{"compound": "ZnCd2TeO6", "space_group": "P2_1/c, #14", "method": "r2SCAN", "electronic contribution to the dielectric constant": 4.47}